Simulation summary

At the DFT-PBE level, a (11-20) film of InAl<sub>2</sub>N<sub>3</sub> (around 10 Å in thickness, indices relative to the ordered structure's axes, outermost In exchanged for Ga) shows a theoretical smallest direct gap of 1.397 eV.

According to DFT-PBE, the (100) surface plane of orthorhombic NiAl<sub>5</sub> [Cmmm, #65] (thickness t = 5.9 Å) (remark: doubtful) has an electronic DOS in a window of about ±0.2 eV centered on the Fermi energy of 0.578 states/eV per atom.

At the DFT-PBEsol level, N substituting for O (next to 1 Ga) in Sc2InGaO6 [Cm] (1 in 18) shows a total magnetization of the cell of 1 μB and a largest single-site spin moment (m<sub>max</sub>) of 0.551 μB.

According to DFT-PBE, Rb3As5O9 [P31m] has a theoretical max. energy gap near E<sub>F</sub> of 3.066 eV and a theoretical energy of the lowest unoccupied state relative to the highest occupied state of 3.066 eV.

According to PET-OMAD-S (machine-learned potential), the (100) surface plane of orthorhombic ordered GaAs<sub>0.8</sub>Sb<sub>0.2</sub> [Imm2, #44] (thickness t = 8.2 Å) has a surface energy of 0.59 J/m^2.

According to DFT-PBE, the (10-10) surface of Pt2B [P63/mmc] (5.1 Å film) has an electronic DOS in a window of about ±0.2 eV centered on the Fermi energy of 0.468 states/eV per atom.

According to DFT-PBEsol, the (100) surface plane of α-niobium subcarbide [Pnma, #62] (thickness t = 21.7 Å) has a surface energy of 3.44 J/m^2.

At the RPBE+D3 level, orthorhombic MgSn<sub>3</sub>O<sub>4</sub> [Amm2, #38] shows a theoretical smallest direct gap of 2.080 eV.